We ran DD-RSH-CAM on LiGaCl4 (space group I-4) (at 1 GPa) and found that its calculated E_g is 8.48 eV. When CSe2 (space group P42/mnm) is calculated with HSE06+D3, the volume is 35.7 Å³ per atom.